We ran rev-vdW-DF2 on Al(CH3)2* + CuCl* -> Al(CH3)2Cl* + Cu* on Al-terminated θ-CuAl2 (001) (remark: the saddle is only one stage's, and another may be higher; DFT didn't follow the whole path) and found that its Cu-Cl separation at the saddle point for the dissociating bond is 2.39 angstrom, its forming Al-Cl bond distance at the TS is 2.99 angstrom, its abs(ν_imag) at the TS, rigid slab is 59 cm⁻¹, its Q_ads^TS (Bader, net) is -1.30 e and its ZPVE correction to the forward barrier height is -0.02 eV.